Relaxed structures from a DFT study of an ordered monolayer of the carboxylic acid C7HF5O2 (R-COOH → RCOO* + ½ H2, R = pentafluorophenyl) on bare Rh(111)

They can include metastable forms, forms that only their symmetry keeps from distorting, and reference structures, such as a clean host or a free molecule. Many lattices were held, and may come from another functional. Learned potentials proposed many of the starting structures, and made any amorphous part.

A slab (14 C, 10 F, 4 O and 32 Rh atoms), relaxed in rev-vdW-DF2 with the first 16 atoms held:
60
Lattice="-8.0357 4.6394 0 -2.6785 -4.6394 0 0 0 30" pbc="T T F"
Rh -2.679 -3.093 1
Rh -6.696 -0.773 1
Rh -4.018 -0.773 1
Rh -1.339 -0.773 1
Rh -8.036 1.546 1
Rh -5.357 1.546 1
Rh -2.679 1.546 1
Rh -6.696 3.866 1
Rh -5.357 -1.546 3.187
Rh -2.679 -1.547 3.187
Rh -9.375 0.773 3.187
Rh -6.696 0.773 3.187
Rh -4.018 0.773 3.187
Rh -1.339 0.773 3.187
Rh -8.036 3.093 3.187
Rh -5.357 3.093 3.187
Rh -4.008 -2.326 5.368
Rh -10.702 -0.006 5.356
Rh -8.033 -0.001 5.391
Rh -5.344 -0.008 5.36
Rh -2.677 0 5.391
Rh -9.363 2.312 5.357
Rh -6.686 2.314 5.368
Rh -4.007 2.313 5.356
Rh -2.66 -3.103 7.492
Rh -6.696 -0.773 7.493
Rh -1.339 -0.772 7.489
Rh -5.339 1.536 7.494
Rh -5.35 -3.094 7.584
Rh -4.013 -0.78 7.587
Rh -8.028 1.547 7.583
Rh -6.691 3.861 7.583
O -7.906 1.706 9.65
O -5.285 -2.912 9.652
O -4.053 -0.989 9.655
O -6.801 3.705 9.653
C -4.648 -1.966 10.222
C -7.33 2.692 10.22
C -4.581 -2.012 11.711
F -7.751 -1.019 11.749
F -1.667 0.242 11.728
C -7.264 2.649 11.708
F -4.818 0.364 11.907
F -9.443 1.669 11.884
C -4.435 -3.226 12.396
C -6.144 3.123 12.405
C -4.628 -0.843 12.484
C -8.309 2.108 12.471
C -4.32 -3.275 13.781
C -6.062 3.056 13.793
C -4.522 -0.877 13.871
C -8.245 2.042 13.858
F -7.634 -1.144 14.432
F -1.475 0.179 14.409
C -4.356 -2.097 14.525
C -7.118 2.518 14.526
F -4.595 0.266 14.589
F -9.282 1.537 14.564
F -4.231 -2.137 15.859
F -7.057 2.463 15.864

A slab (14 C, 10 F, 4 O and 32 Rh atoms), relaxed in rev-vdW-DF2 with the first 16 atoms held:
60
Lattice="-5.3571 -9.2788 0 4.0178 -2.3197 0 0 0 30" pbc="T T F"
Rh -1.339 -10.052 1
Rh -2.679 -7.732 1
Rh 0 -7.732 1
Rh -1.339 -5.413 1
Rh 1.339 -5.413 1
Rh 0 -3.093 1
Rh 2.679 -3.093 1
Rh 1.339 -0.773 1
Rh -4.018 -8.505 3.187
Rh -1.339 -8.505 3.187
Rh -2.679 -6.186 3.187
Rh 0 -6.186 3.187
Rh -1.339 -3.866 3.187
Rh 1.339 -3.866 3.187
Rh 0 -1.546 3.187
Rh 2.679 -1.546 3.187
Rh -2.678 -9.268 5.362
Rh -4.014 -6.961 5.361
Rh -1.329 -6.971 5.386
Rh -2.678 -4.642 5.355
Rh 0.004 -4.637 5.355
Rh -1.322 -2.32 5.385
Rh 1.344 -2.32 5.361
Rh 4.01 -2.323 5.361
Rh -1.352 -10.065 7.495
Rh -4.011 -10.032 7.493
Rh -1.314 -5.405 7.494
Rh 1.346 -5.437 7.495
Rh -2.679 -7.737 7.573
Rh 0.015 -7.736 7.578
Rh 0.012 -3.102 7.578
Rh 2.684 -3.089 7.572
O 0.171 -7.887 9.646
O -2.795 -7.587 9.639
O 0.223 -3.155 9.646
O 2.497 -3.053 9.637
C -3.322 -6.579 10.223
C 1.362 -3.1 10.222
C -3.311 -6.584 11.713
C 1.373 -3.1 11.712
F -2.748 -8.925 11.849
F 3.682 -2.413 11.843
F 0.14 -6.566 11.877
F -0.933 -3.78 11.879
C -3.014 -7.748 12.45
C 2.53 -2.77 12.446
C 0.431 -7.745 12.465
C 0.233 -3.438 12.466
C -2.984 -7.755 13.842
C 2.551 -2.785 13.838
C 0.455 -7.742 13.857
C 0.243 -3.454 13.858
F -2.685 -8.892 14.505
F 0.177 -6.609 14.535
F -0.876 -3.779 14.539
F 3.686 -2.47 14.5
C -3.257 -6.589 14.554
C 1.406 -3.129 14.552
F -3.226 -6.591 15.893
F 1.423 -3.147 15.892

A slab (14 C, 10 F, 4 O and 32 Rh atoms), relaxed in rev-vdW-DF2 with the first 16 atoms held:
60
Lattice="-9.3749 2.3197 0 -2.6785 -4.6394 0 0 0 30" pbc="T T F"
Rh -8.036 -3.093 1
Rh -5.357 -3.093 1
Rh -2.679 -3.093 1
Rh -9.375 -0.773 1
Rh -6.696 -0.773 1
Rh -4.018 -0.773 1
Rh -1.339 -0.773 1
Rh -8.036 1.546 1
Rh -4.018 -3.866 3.187
Rh -10.714 -1.547 3.187
Rh -8.036 -1.546 3.187
Rh -5.357 -1.547 3.187
Rh -2.679 -1.547 3.187
Rh -9.375 0.773 3.187
Rh -6.696 0.773 3.187
Rh -4.018 0.773 3.187
Rh -8.037 0.001 5.328
Rh -2.692 -4.63 5.388
Rh -9.372 -2.325 5.353
Rh -6.697 -2.328 5.357
Rh -4.016 -2.313 5.396
Rh -1.343 -2.318 5.358
Rh -5.352 -0.005 5.36
Rh -2.672 -0.005 5.388
Rh -5.358 -3.072 7.504
Rh -9.348 -0.784 7.48
Rh -6.72 -0.775 7.492
Rh -8.031 1.535 7.498
Rh -8.048 -3.085 7.57
Rh -2.671 -3.097 7.573
Rh -4.046 -0.752 7.606
Rh -1.328 -0.785 7.588
O -8.055 -3.201 9.633
O -2.47 -3.018 9.624
O -1.239 -1.093 9.642
O -4.177 -0.5 9.69
C -1.781 -2.107 10.195
C -4.787 0.48 10.236
F -10.773 -2.335 11.496
C -1.581 -2.268 11.663
C -4.812 0.535 11.725
F -7.622 -1.702 11.763
F -4.704 -1.849 11.933
F -1.699 0.091 12.047
C -10.817 -1.216 12.248
C -7.562 -2.883 12.416
C -1.554 -1.163 12.524
C -4.737 -0.628 12.507
C -10.68 -1.373 13.624
C -7.539 -2.825 13.806
C -1.431 -1.306 13.903
C -4.712 -0.584 13.897
F -10.538 -2.609 14.156
F -7.608 -1.631 14.435
C -10.679 -0.258 14.46
F -4.632 -1.727 14.611
C -4.771 0.643 14.554
F -1.455 -0.218 14.703
F -10.554 -0.408 15.785
F -4.752 0.696 15.893

A slab (14 C, 10 F, 4 O and 40 Rh atoms), relaxed in rev-vdW-DF2 with the first 20 atoms held:
68
Lattice="-9.3749 6.9591 0 -2.6785 -4.6394 0 0 0 30" pbc="T T F"
Rh -2.678 -3.093 1
Rh -6.696 -0.773 1
Rh -4.018 -0.773 1
Rh -1.339 -0.773 1
Rh -10.714 1.546 1
Rh -8.036 1.546 1
Rh -5.357 1.546 1
Rh -2.678 1.546 1
Rh -9.375 3.866 1
Rh -6.696 3.866 1
Rh -5.357 -1.546 3.187
Rh -2.679 -1.546 3.187
Rh -9.375 0.773 3.187
Rh -6.696 0.773 3.187
Rh -4.018 0.773 3.187
Rh -1.339 0.773 3.187
Rh -10.714 3.093 3.187
Rh -8.036 3.093 3.187
Rh -5.357 3.093 3.187
Rh -9.375 5.413 3.187
Rh -9.373 2.318 5.344
Rh -8.036 4.636 5.348
Rh -4.012 -2.324 5.357
Rh -1.351 -2.315 5.397
Rh -8.026 -0.01 5.363
Rh -5.353 -0.003 5.372
Rh -2.673 -0.005 5.359
Rh -0.002 -0.001 5.367
Rh -6.684 2.311 5.365
Rh -4.022 2.323 5.398
Rh -4.006 -0.782 7.496
Rh -10.687 1.528 7.504
Rh -2.684 1.548 7.496
Rh -8.059 1.559 7.506
Rh -9.357 3.853 7.515
Rh -6.712 3.873 7.518
Rh -2.674 -3.096 7.589
Rh -6.702 -0.769 7.592
Rh -1.333 -0.774 7.591
Rh -5.366 1.549 7.591
O -2.785 -3.258 9.654
O -6.582 -0.61 9.658
O -1.193 -0.628 9.655
O -5.365 1.322 9.653
C -5.931 0.331 10.224
C -0.603 0.352 10.222
F -5.531 -2.122 11.662
C -5.805 0.258 11.707
C -0.465 0.278 11.704
F -10.321 3.553 11.65
F -2.635 -0.698 11.966
F -6.041 2.627 11.956
C -5.612 -0.968 12.359
C -11.361 3.055 12.351
C -1.474 -0.269 12.507
C -5.826 1.413 12.503
C -5.438 -1.042 13.737
C -11.217 2.976 13.734
C -1.348 -0.35 13.889
C -5.658 1.353 13.884
F -5.228 -2.237 14.334
F -10.086 3.412 14.327
C -5.457 0.12 14.504
C -0.189 0.116 14.509
F -2.354 -0.854 14.637
F -5.688 2.48 14.624
F -2.745 -4.586 15.843
F -5.278 0.054 15.831

A slab (14 C, 10 F, 4 O and 40 Rh atoms), relaxed in rev-vdW-DF2 with the first 20 atoms held:
68
Lattice="-6.6963 -11.5984 0 4.0178 -2.3197 0 0 0 30" pbc="T T F"
Rh -2.679 -12.372 1
Rh -4.018 -10.052 1
Rh -1.339 -10.052 1
Rh -2.678 -7.732 1
Rh 0 -7.732 1
Rh -1.339 -5.413 1
Rh 1.339 -5.413 1
Rh 0 -3.093 1
Rh 2.679 -3.093 1
Rh 1.339 -0.773 1
Rh -5.357 -10.825 3.187
Rh -2.678 -10.825 3.187
Rh -4.018 -8.505 3.187
Rh -1.339 -8.505 3.187
Rh -2.679 -6.186 3.187
Rh 0 -6.186 3.187
Rh -1.339 -3.866 3.187
Rh 1.339 -3.866 3.187
Rh 0 -1.547 3.187
Rh 2.679 -1.547 3.187
Rh 2.672 -4.636 5.339
Rh 1.334 -2.315 5.339
Rh -2.678 -13.902 5.367
Rh -4.015 -11.594 5.362
Rh -5.352 -9.291 5.383
Rh -2.685 -9.279 5.353
Rh -0.002 -9.272 5.353
Rh -1.325 -6.956 5.383
Rh -2.68 -4.643 5.361
Rh -0.013 -4.647 5.367
Rh -1.318 -10.042 7.491
Rh -2.676 -7.755 7.492
Rh 1.348 -5.378 7.501
Rh 0 -3.081 7.513
Rh 2.669 -3.098 7.515
Rh 1.314 -0.797 7.5
Rh -2.693 -12.385 7.586
Rh -4.01 -10.057 7.582
Rh 0.009 -7.736 7.582
Rh -1.335 -5.392 7.584
O -3.845 -10.182 9.65
O -1.541 -5.392 9.647
O -2.794 -12.201 9.65
O 0.203 -7.813 9.651
C -3.308 -11.186 10.23
C -2.677 -5.452 10.229
C -3.268 -11.169 11.72
C -2.667 -5.488 11.719
F -2.63 -13.488 11.876
F -3.911 -8.849 11.865
F -0.98 -8.407 11.875
F -0.338 -4.882 11.864
C -2.917 -12.312 12.467
C -3.565 -10.009 12.462
C 0.2 -8.125 12.467
C -1.499 -5.217 12.46
C -2.849 -12.295 13.858
C -3.51 -9.986 13.852
C 0.213 -8.179 13.857
C -1.474 -5.278 13.851
F -2.494 -13.409 14.532
F -3.82 -8.856 14.524
F -0.918 -8.473 14.535
F -0.33 -5.026 14.52
C -3.144 -11.128 14.558
C -2.629 -5.603 14.557
F -3.077 -11.105 15.896
F -2.611 -5.667 15.896

A slab (14 C, 10 F, 4 O and 40 Rh atoms), relaxed in rev-vdW-DF2 with the first 20 atoms held:
68
Lattice="0 -9.2788 0 6.6964 -2.3197 0 0 0 30" pbc="T T F"
Rh 4.018 -10.052 1
Rh 0 -7.732 1
Rh 2.679 -7.732 1
Rh 5.357 -7.732 1
Rh 1.339 -5.413 1
Rh 4.018 -5.413 1
Rh 0 -3.093 1
Rh 2.679 -3.093 1
Rh 5.357 -3.093 1
Rh 1.339 -0.773 1
Rh 5.357 -10.825 3.187
Rh 1.339 -8.505 3.187
Rh 4.018 -8.505 3.187
Rh 0 -6.186 3.187
Rh 2.679 -6.186 3.187
Rh 5.357 -6.186 3.187
Rh 1.339 -3.866 3.187
Rh 4.018 -3.866 3.187
Rh 0 -1.546 3.187
Rh 2.679 -1.546 3.187
Rh 4.017 -6.957 5.338
Rh 6.694 -6.955 5.341
Rh 2.678 -4.633 5.34
Rh 2.677 -9.279 5.357
Rh 5.357 -9.288 5.382
Rh 1.324 -6.968 5.368
Rh 5.358 -4.619 5.371
Rh 1.34 -2.312 5.352
Rh 4.025 -2.309 5.381
Rh 0.008 -0.004 5.394
Rh 2.692 -7.688 7.498
Rh 5.365 -7.705 7.511
Rh 1.338 -5.403 7.517
Rh 4.014 -5.416 7.515
Rh 6.69 -5.433 7.511
Rh 2.664 -3.132 7.502
Rh 4 -10.015 7.562
Rh 0.009 -7.718 7.581
Rh 5.35 -3.104 7.58
Rh 1.358 -0.799 7.562
O 6.645 -10.254 9.635
O 3.793 -9.821 9.644
O 5.401 -2.894 9.633
O 1.567 -1.002 9.645
C 6.027 -11.216 10.201
C 2.68 -10.049 10.211
C 6.037 -11.225 11.69
C 2.684 -10.051 11.71
F 5.967 -8.832 11.815
F 2.719 -7.678 11.761
F 6.104 -4.341 11.789
F 2.656 -3.146 11.75
C 6.03 -10.029 12.427
C 2.717 -8.854 12.425
C 6.053 -3.151 12.414
C 2.663 -1.973 12.419
C 6.036 -10.029 13.821
C 2.721 -8.844 13.818
C 6.07 -3.165 13.808
C 2.675 -1.99 13.813
C 6.06 -11.24 14.513
C 2.701 -10.058 14.51
F 5.993 -8.868 14.503
F 2.727 -7.683 14.498
F 6.121 -4.333 14.477
F 2.678 -3.155 14.487
F 6.074 -11.248 15.855
F 2.708 -10.06 15.854

A slab (7 C, 5 F, 2 O and 24 Rh atoms), relaxed in rev-vdW-DF2 with the first 12 atoms held:
38
Lattice="-4.0178 -6.9591 0 4.0178 -2.3197 0 0 0 30" pbc="T T F"
Rh 0 -7.732 1
Rh -1.339 -5.413 1
Rh 1.339 -5.413 1
Rh 0 -3.093 1
Rh 2.679 -3.093 1
Rh 1.339 -0.773 1
Rh -2.679 -6.186 3.187
Rh 0 -6.186 3.187
Rh -1.339 -3.866 3.187
Rh 1.339 -3.866 3.187
Rh 0 -1.547 3.187
Rh 2.679 -1.547 3.187
Rh 1.334 -6.959 5.342
Rh -0.002 -4.634 5.343
Rh -1.347 -6.965 5.361
Rh 2.68 -4.622 5.369
Rh 1.341 -2.313 5.366
Rh 0.002 -0.012 5.39
Rh 0.024 -7.702 7.501
Rh -1.337 -5.397 7.515
Rh 1.329 -5.416 7.514
Rh -0.026 -3.115 7.501
Rh -2.669 -7.724 7.583
Rh 2.665 -3.095 7.587
O 1.479 -0.918 9.646
O 2.544 -2.929 9.653
C 1.998 -1.929 10.229
C 1.962 -1.94 11.72
F -2.608 -6.559 11.872
F 2.506 -4.283 11.861
C -2.362 -7.743 12.465
C 2.219 -3.111 12.461
C -2.413 -7.753 13.857
C 2.178 -3.128 13.853
F -2.722 -6.626 14.532
F 2.444 -4.268 14.524
C 1.868 -1.968 14.557
F 1.826 -1.981 15.897

A slab (7 C, 5 F, 2 O and 24 Rh atoms), relaxed in rev-vdW-DF2 with the first 12 atoms held:
38
Lattice="-6.6964 2.3197 0 -2.6785 -4.6394 0 0 0 30" pbc="T T F"
Rh -5.357 -3.093 1
Rh -2.679 -3.093 1
Rh -6.696 -0.773 1
Rh -4.018 -0.773 1
Rh -1.339 -0.773 1
Rh -5.357 1.546 1
Rh -4.018 -3.866 3.187
Rh -8.036 -1.547 3.187
Rh -5.357 -1.547 3.187
Rh -2.679 -1.547 3.187
Rh -6.696 0.773 3.187
Rh -4.018 0.773 3.187
Rh -4.014 -2.319 5.341
Rh -2.675 0 5.344
Rh -6.698 -2.319 5.372
Rh -8.022 -0.008 5.366
Rh -5.367 0.007 5.398
Rh -6.685 2.31 5.364
Rh -5.332 -3.115 7.502
Rh -2.707 -3.082 7.502
Rh -4.001 -0.788 7.509
Rh -1.361 -0.769 7.514
Rh -6.701 -0.78 7.584
Rh -5.361 1.545 7.58
O -6.741 -0.986 9.646
O -5.286 1.726 9.644
C -7.326 -1.967 10.215
C -7.249 -2.018 11.702
F -4.313 0.239 11.704
F -7.489 0.356 11.905
C -4.416 1.402 12.38
C -7.311 -0.852 12.48
C -4.321 1.345 13.767
C -7.225 -0.894 13.868
F -4.161 0.159 14.391
C -7.068 -2.119 14.515
F -7.296 0.244 14.59
F -6.982 -2.167 15.853

A slab (7 C, 5 F, 2 O and 24 Rh atoms), relaxed in rev-vdW-DF2 with the first 12 atoms held:
38
Lattice="-4.0178 -6.9591 0 4.0178 -2.3197 0 0 0 30" pbc="T T F"
Rh 0 -7.732 1
Rh -1.339 -5.413 1
Rh 1.339 -5.413 1
Rh 0 -3.093 1
Rh 2.679 -3.093 1
Rh 1.339 -0.773 1
Rh -2.679 -6.186 3.187
Rh 0 -6.186 3.187
Rh -1.339 -3.866 3.187
Rh 1.339 -3.866 3.187
Rh 0 -1.547 3.187
Rh 2.679 -1.547 3.187
Rh 1.332 -2.315 5.345
Rh -0.001 -9.264 5.372
Rh -1.334 -6.962 5.36
Rh -2.675 -4.64 5.36
Rh 0.007 -4.641 5.361
Rh 2.667 -4.645 5.372
Rh -1.344 -5.409 7.487
Rh 0.002 -3.078 7.515
Rh 2.671 -3.088 7.512
Rh 1.328 -0.782 7.515
Rh -0.008 -7.736 7.592
Rh 1.337 -5.402 7.59
O 0.082 -7.55 9.669
O 1.237 -5.578 9.666
C 0.665 -6.566 10.234
C 0.679 -6.569 11.727
F -2.705 -6.55 11.806
F 0.045 -4.268 11.823
C -3.034 -5.409 12.449
C 0.398 -5.407 12.456
C -3 -5.415 13.84
C 0.413 -5.398 13.849
C 0.73 -6.565 14.543
F -2.664 -6.535 14.513
F 0.101 -4.277 14.53
F 0.753 -6.563 15.885
